Calculated properties

RPBE on r2SCAN+rVV10 geometries gives a shorted PbTiO₃-based FeCAP (P4mm phase, (001) orientation) with Pd(001) electrodes (16 cation planes thick, ending in TiO2 below and PbO above, fcc Pd strained to fit the film, abrupt single-domain model) (remark: not checked against measurements) an areal energy difference ΔE/A (polarised up minus polarised down) of -2.00 J/m2.
RPBE on r2SCAN+rVV10 geometries predicts that a TiN(001)/P4mm-BaTiO₃(001)/TiN(001) capacitor under short-circuit boundary conditions (16 cation planes thick, ending in TiO2 below and BaO above, rock-salt TiN strained to fit the film, abrupt single-domain model) (remark: not checked against measurements; the electrode is strained by up to 6.1%) has an areal energy difference ΔE/A (polarised up minus polarised down) of 1.13 J/m2.
r2SCAN+rVV10 gives a shorted capacitor of tetragonal (P4mm) PbTiO3 (001) between SrO-ended SrRuO3(001) electrodes (17 cation planes thick, ending in TiO2, cubic perovskite SrRuO3 strained to fit the film, abrupt single-domain model, with Zr in place of all the outermost cations at its top interface) (remark: not checked against measurements) an areal energy difference ΔE/A (polarised up minus polarised down) of 0.42 J/m2.
PBEsol with a finer k-mesh on r2SCAN+rVV10 geometries predicts that a shorted capacitor of polar (Pca21) Hf0.5Zr0.5O2 (001) on Ti-ended TiN(111) and under W(110) (8 cation planes thick, ordered alloy, rock-salt TiN and bcc W strained to fit the film, abrupt single-domain model, polarization counted from cubic fluorite) (remark: not checked against measurements) has an areal energy difference ΔE/A (polarised up minus polarised down) of -0.67 J/m2.
LDA on r2SCAN+rVV10 geometries gives a shorted PbTiO₃-based FeCAP (P4mm phase, (001) orientation) with Pt(001) electrodes (17 cation planes thick, ending in PbO, fcc Pt strained to fit the film, abrupt single-domain model, with Sr in place of all the outermost cations at its top interface) (remark: not checked against measurements) an areal energy difference ΔE/A (polarised up minus polarised down) of 0.16 J/m2.
PBEsol on r2SCAN+rVV10 geometries predicts that the short-circuited TiN(111)/Pca2_1-Hf₀.₅Zr₀.₅O₂(001)/TiN(111) heterostructure with each electrode terminated by its Ti plane (8 cation planes thick, ordered alloy, rock-salt TiN strained to fit the film, abrupt single-domain model, polarization counted from cubic fluorite, with 1/6 O removed for each outermost cation at its top interface) (remark: not checked against measurements) has an areal energy difference ΔE/A (polarised up minus polarised down) of 0.13 J/m2.
PBEsol with a finer k-mesh on r2SCAN+rVV10 geometries predicts that an MFM capacitor of tetragonal (P4mm) BaTiO₃ (001) with its Co-terminated CoAl(001) top and bottom electrodes shorted (16 cation planes thick, ending in TiO2 below and BaO above, CsCl-type CoAl strained to fit the film, abrupt single-domain model) (remark: not checked against measurements) has an areal energy difference ΔE/A (polarised up minus polarised down) of 0.02 J/m2.